Simulation summary

Q: What does r²SCAN+U and HSE06 give for F7MoSr (P21, no. 4)?
A: The stiffness coefficient c11 is 78.3 GPa, the stiffness coefficient c12 is 46.4 GPa, the stiffness coefficient c13 is 43.4 GPa, the stiffness coefficient c22 is 108 GPa, the stiffness coefficient c23 is 37.6 GPa and the stiffness coefficient c33 is 101 GPa.

Q: What does r²SCAN give for ordered Ga0.5Al0.5N (Pmc21, no. 26)?
A: The stiffness coefficient c11 is 387 GPa, the stiffness coefficient c12 is 136 GPa, the stiffness coefficient c13 is 98.8 GPa, the stiffness coefficient c22 is 381 GPa, the stiffness coefficient c23 is 100 GPa and the stiffness coefficient c33 is 404 GPa.

Q: What does r²SCAN give for 8H-SZn (P63mc, no. 186)?
A: The stiffness coefficient c11 is 130 GPa, the stiffness coefficient c12 is 60.1 GPa, the stiffness coefficient c13 is 45.3 GPa, the stiffness coefficient c33 is 147 GPa and the stiffness coefficient c44 is 30.7 GPa.

Task: estimate the r²SCAN result for Mg4N12P6Te (I-43m, no. 217).
Answer: stiffness coefficient c11 226 GPa, stiffness coefficient c12 117 GPa and stiffness coefficient c44 92.3 GPa

Q: What does r²SCAN and HSE06 give for Zn4MnS5 (P3m1)?
A: The stiffness coefficient c11 is 116 GPa, the stiffness coefficient c12 is 55.3 GPa, the stiffness coefficient c13 is 46.4 GPa, the stiffness coefficient c33 is 142 GPa, the stiffness coefficient c44 is 25.0 GPa and the stiffness coefficient c14 is 0.3 GPa.

Q: What does r²SCAN+rVV10 and r²SCAN give for KCu2TaSe4 (Ama2)?
A: The stiffness coefficient c44 is 9.7 GPa, the stiffness coefficient c55 is 9.5 GPa and the stiffness coefficient c66 is 7.5 GPa.

Q: What does r²SCAN+rVV10 and r²SCAN give for lizardite (H4Mg3O9Si2) (P31m, no. 157)?
A: The stiffness coefficient c11 is 240 GPa, the stiffness coefficient c12 is 86.8 GPa, the stiffness coefficient c13 is 17.8 GPa, the stiffness coefficient c33 is 91.7 GPa, the stiffness coefficient c44 is 10.5 GPa and the stiffness coefficient c15 is -2.0 GPa.

Q: What does r²SCAN+U and HSE06 give for Ni3Ti3Te2O16 (Cm)?
A: The stiffness coefficient c44 is 44.8 GPa, the stiffness coefficient c55 is 53.8 GPa, the stiffness coefficient c66 is 64.4 GPa, the stiffness coefficient c15 is 15.6 GPa, the stiffness coefficient c25 is 7.9 GPa and the stiffness coefficient c35 is 14.8 GPa.

Task: estimate the r²SCAN+rVV10 and r²SCAN result for ordered Sn0.5Ge0.5S (Pmn21, no. 31).
Answer: stiffness coefficient c11 90.6 GPa, stiffness coefficient c12 17.2 GPa, stiffness coefficient c13 34.8 GPa, stiffness coefficient c22 49.5 GPa, stiffness coefficient c23 15.9 GPa and stiffness coefficient c33 38.8 GPa

Task: estimate the r²SCAN result for O15S2Sb6 (Ccc2, no. 37).
Answer: stiffness coefficient c11 61.5 GPa, stiffness coefficient c12 33.5 GPa, stiffness coefficient c13 25.7 GPa, stiffness coefficient c22 63.4 GPa, stiffness coefficient c23 26.3 GPa and stiffness coefficient c33 76.8 GPa

Q: What does r²SCAN give for Ag2GaAlS4 (I-4)?
A: The stiffness coefficient c16 is 0.4 GPa.

Q: What does r²SCAN give for Hf2Pd2AlSb (I-42d)?
A: The stiffness coefficient c11 is 203 GPa, the stiffness coefficient c12 is 103 GPa, the stiffness coefficient c13 is 101 GPa, the stiffness coefficient c33 is 199 GPa, the stiffness coefficient c44 is 74.4 GPa and the stiffness coefficient c66 is 73.4 GPa.

Q: What does r²SCAN+rVV10 and r²SCAN give for AgGaMgSe3 (Cm, no. 8)?
A: The stiffness coefficient c46 is -6.4 GPa.

Task: estimate the r²SCAN result for KCa4(BO3)3 (Ama2).
Answer: stiffness coefficient c11 193 GPa, stiffness coefficient c12 55.9 GPa, stiffness coefficient c13 56.2 GPa, stiffness coefficient c22 143 GPa, stiffness coefficient c23 75.1 GPa and stiffness coefficient c33 208 GPa

Q: What does r²SCAN+U and HSE06 give for CrTiWO6 (P42nm)?
A: The stiffness coefficient c11 is 318 GPa, the stiffness coefficient c12 is 213 GPa, the stiffness coefficient c13 is 175 GPa, the stiffness coefficient c33 is 433 GPa, the stiffness coefficient c44 is 128 GPa and the stiffness coefficient c66 is 230 GPa.

Task: estimate the r²SCAN result for AlLaO4Sr (I4mm, no. 107).
Answer: stiffness coefficient c11 267 GPa, stiffness coefficient c12 96.8 GPa, stiffness coefficient c13 117 GPa, stiffness coefficient c33 258 GPa, stiffness coefficient c44 92.6 GPa and stiffness coefficient c66 119 GPa

Q: What does r²SCAN+U and HSE06 give for TiV3O8 (Cc)?
A: The stiffness coefficient c46 is 4.6 GPa.

Task: estimate the r²SCAN and HSE06 result for CsVP2S7 (C2).
Answer: stiffness coefficient c44 2.5 GPa, stiffness coefficient c55 7.4 GPa, stiffness coefficient c66 18.9 GPa, stiffness coefficient c15 0.5 GPa, stiffness coefficient c25 -3.0 GPa and stiffness coefficient c35 0.5 GPa

Q: What does r²SCAN give for B5BaF3O7 (Cmc21, no. 36)?
A: The stiffness coefficient c44 is 7.0 GPa, the stiffness coefficient c55 is 89.6 GPa and the stiffness coefficient c66 is 5.6 GPa.

Task: estimate the r²SCAN result for LaO12Sc4Y3 (Pm, no. 6).
Answer: stiffness coefficient c11 298 GPa, stiffness coefficient c12 114 GPa, stiffness coefficient c13 128 GPa, stiffness coefficient c22 247 GPa, stiffness coefficient c23 120 GPa and stiffness coefficient c33 324 GPa

Q: What does r²SCAN give for Cu2Al2SeS3 (C2)?
A: The stiffness coefficient c44 is 48.4 GPa, the stiffness coefficient c55 is 32.3 GPa, the stiffness coefficient c66 is 50.4 GPa, the stiffness coefficient c15 is -12.3 GPa, the stiffness coefficient c25 is 1.3 GPa and the stiffness coefficient c35 is 14.8 GPa.

Q: What does r²SCAN give for HfLa2O6Sr (R3, no. 146)?
A: The stiffness coefficient c11 is 227 GPa, the stiffness coefficient c12 is 121 GPa, the stiffness coefficient c13 is 68.3 GPa, the stiffness coefficient c33 is 119 GPa, the stiffness coefficient c44 is 48.6 GPa and the stiffness coefficient c14 is 2.0 GPa.

Q: What does r²SCAN+rVV10 and r²SCAN give for ordered ZnTe0.5Se0.5 (I-42d, no. 122)?
A: The stiffness coefficient c11 is 82.3 GPa, the stiffness coefficient c12 is 48.0 GPa, the stiffness coefficient c13 is 48.4 GPa, the stiffness coefficient c33 is 82.4 GPa, the stiffness coefficient c44 is 37.8 GPa and the stiffness coefficient c66 is 37.1 GPa.

Q: What does r²SCAN give for In2O6ScY (R3, no. 146)?
A: The stiffness coefficient c11 is 286 GPa, the stiffness coefficient c12 is 153 GPa, the stiffness coefficient c13 is 115 GPa, the stiffness coefficient c33 is 218 GPa, the stiffness coefficient c44 is 68.3 GPa and the stiffness coefficient c14 is 6.6 GPa.